First-principles data

compound & system & theory & remark & transition-state N–H bond length for the bond being broken [Å] & magnitude of the imaginary frequency at the transition state in the rigid-slab approximation [cm⁻¹] & net adsorbate charge at the transition state from Bader analysis [e] & ΔE_ZPE‡ for the forward reaction [eV] \\
\hline
H loss from adsorbed Mo(NH2)(OH) to give Mo(NH)(OH)* and H* on β-Mo2N(001) with Mo/N termination & - & rev-vdW-DF2 & the program warned about an electronic state & 1.43 & 1332 & -0.64 & -0.21 \\
transfer of one hydrogen atom from NH3* to the surface, leaving NH2*, on Ru(0001) initially covered with 1.9 Cp rings/nm² & cell cross-section 1.59 nm^2 & rev-vdW-DF2 & - & 1.55 & 1157 & -0.29 & -0.26 \\